Computed values

| crystal | case | functional | remark | result |
|---|---|---|---|---|
| thermal CoSi₂ ALD on Si-terminated CoSi₂(111) with the amidinate precursor Co(Me-amd)2 pulsed before the co-reactant SiH₃N(CH₃)₂ | doses: 10 Pa for 2 s then 100 Pa for 10 s, with 5 s purges, Me-amd: N,N'-dimethylacetamidinate | a mean-field microkinetic model on r²SCAN+rVV10//rev-vdW-DF2 (worse than guessing on published processes) | this model missed its lab check; growth from the precursor alone may be false; the precursor already loosens a ligand as it lands; the model has no sink for the precursor's carbon, so any that stays limits growth; the precursor may be bound too weakly, as this method favours another spin; unlimited, CVD-like growth from an endless supply of gas, with solid C favoured | net GPC (Co, 400 °C) 4000 atoms/nm²; net GPC (Si, 400 °C) 8100 atoms/nm² |
| thermal ALD of CoSi on Co/Si-terminated CoSi(100) using Co(CH₂CHCH₂)(CO)₃ and then SiH₃CH₃ | doses: 10 Pa for 2 s then 100 Pa for 10 s, with 5 s purges | a mean-field microkinetic model on rev-vdW-DF2 (worse than guessing on published processes) | this model missed its lab check; growth from the precursor alone may be false; the model has no sink for the precursor's carbon, so any that stays limits growth; no growth of CoSi, with solid C favoured; that may be false, as this functional puts deposition too far uphill; not yet steady | net GPC (Co, 100 °C) 0.035 atoms/nm²; net GPC (Si, 100 °C) 0.070 atoms/nm² |